Computed values

## PtSTe in #186, two-dimensional structure, 1 layer thick
PBE+D3(BJ) results
density of states within about 0.2 eV of the Fermi level: 1.179 states/eV per atom

## Fe4Co in #12, (100) surface, 10.4-Å-thick slab
PBEsol results
remark: doubtful
density of states within about 0.2 eV of the Fermi level: 1.862 states/eV per atom

## Sr2ZrNbO6 in #83
PBE results
remark: doubtful: it includes the strain energy of another functional's geometry
energy of formation: -3.0 eV per atom

## Zr10Al3Sb3 in P-62m
PBE results
density of states within about 0.4 eV of the Fermi level: 0.664 states/eV per atom

## cubic Rb3Bi in #225
PET-MAD-S 1.6 (machine-learned potential) results
energy of formation: -0.5 eV per atom

## EuAg2Au3 in #191
PBE results
computed band gap: 0.0 eV

## GeSiCSn in #156, neutral v(Sn) (site 1 of 3), 36 atoms per supercell, pure elements as reference
MACE-MPA-0 (machine-learned potential) results
defect formation energy: 3.5 eV

## Ge3Si3N8 in Imm2, neutral Si vacancy (6-fold site), 28-atom cell, from the pure elements
MACE-MPA-0 (machine-learned potential) results
defect formation energy: 9.1 eV

## PbCdSSe in #160, (11-20) surface, 6.3-Å-thick slab
PET-MAD-S 1.6 (machine-learned potential) results
surface energy: 0.4 J/m²

## SiGe5N8 in #166
PBEsol results
Vickers hardness (empirical estimate): 27.09 GPa
longitudinal speed of sound in a polycrystal: 8.846 km/s
transverse speed of sound in a polycrystal: 5.388 km/s
elastic Debye temperature: 831.9 K

## Bi2InSbTe6, neutral v(Bi) (site 2 of 2) in a sheet, supercell size: 20 atoms
PBEsol results
remark: doubtful
work function: 5.3 eV

## α-quartz SiO2 in P3221, (0001) surface, 9.1 Å film
TPSS results
ionization potential: 8.4 eV
experimental value: SiO2 (amorphous): ionisation energy = 9.4 eV

## Sr3Zn6Sb2As4 in #12
rSCAN results
remark: doubtful: it includes the strain energy of another functional's geometry
energy of formation: -0.7 eV per atom

## MoTaS4 in #187
LDA results
density of states within about 0.4 eV of the Fermi level: 0.336 states/eV per atom

## Ga3P2As in I-4m2, (100) surface, 7.8 Å film
vdW-DF-C09 results
computed band gap: 1.0 eV

## Li2F in #164, O(F), 1 in every 9 substituted
PBEsol results
density of states within about 0.4 eV of the Fermi level: 0.124 states/eV per atom

## Nb3Te4 in #176, (0001) surface, 3.6-Å-thick slab
PBE results
work function: 4.3 eV

## Ba2TiRuO6 in #123
AM05 results
remark: doubtful: it includes the strain energy of another functional's geometry
energy of formation: -2.4 eV per atom

## PbO, two-dimensional structure
PBE results
ionization potential: 4.5 eV

## Al7P2As5 in #160, Mg(Al) (site 7 of 7), 1 in every 28 substituted
r²SCAN results
remark: doubtful: the moment doesn't fit the electron count, so bands are partly filled on this k-mesh
computed widest gap near the Fermi level: 1.452 eV
computed gap between filled and empty levels: 0.000 eV

## TaWS3Te in #156, neutral v(W), 24 atoms per supercell, pure elements as reference
r2SCAN+rVV10 results
remark: doubtful: it includes the strain energy of another functional's geometry
defect formation energy: 3.2 eV

## K2PtS2 in #71, (010) surface, 6.9-Å-thick slab
RPBE results
electron affinity: 2.4 eV

## La2Ru6InSi3 in #25, Sr(La) (next to 2 In, 2 La, 12 Ru and 4 Si), 1 in every 4 substituted
PBEsol results
lattice constant a: 3.674 Å
lattice constant b: 5.602 Å
lattice constant c: 10.12 Å
mean distance from the doped site to its 20 nearest neighbours: 3.465 Å
change in volume per atom: 0.075 %

## ScGaAlInO6 in #146, Cd(Al), 1 in every 4 substituted
r2SCAN+rVV10 results
net spin moment of the cell: 1 μB
largest spin moment on one atom: 0.128 μB